Simulation summary

At the r2SCAN+rVV10 level, Sr₄SbPO (I4mm, #107) shows a r.m.s. amplitude of thermal vibration of O along the c-axis at T = 298 K of 0.117 Å and an O RMS displacement ⊥ c at 298 K of 0.083 Å.
According to r²SCAN, MgIn2O4 (Imma) has a static relative permittivity of 10.2.
At the r²SCAN level, SrLiB₃S₆ (Cc, #9) shows an effective e33 along the optimum direction of 0.16 C/m², a maximum longitudinal piezoelectric strain coefficient of 5.2 pC/N, a max. shear d coefficient of 10.3 pC/N, an abs(dh) of 2.3 pC/N, a maximum longitudinal piezoelectric voltage coefficient of 77.2 mV m/N and a largest squared thickness coupling factor of 0.6 %.
According to HSE, Co₄B₂S₆O₂₅ (P-1, #2) has an ε∞ of 2.71, a real part of the refractive index of 1.65, a Δn of 0.007, a normal-incidence reflectance below the band gap of 0.060 and a high-frequency polarizability α∞ of 36.4 Å³ per formula unit.